{"compound": "high cristobalite (SiO2)", "system": "ε_biax = -1% in the (111) plane", "experiment": "unstrained SiO2 (α-cristobalite (cubic), Fd-3m): a = 7.16 Å (high-temperature cubic form); unstrained SiO2 (β-cristobalite (high), Fd-3m): density = 2.2 g/cm³ (high-temperature phase)", "method": "PBEsol", "lattice constant a [Å]": 7.399, "density [g/cm^3]": 1.971, "mean nearest-neighbour distance [Å]": 1.601, "minimum first-shell distance around Si [Å]": 1.600, "maximum distance from Si to its first-shell neighbors [Å]": 1.608, "strain perpendicular to the (111) plane [%]": 0.759}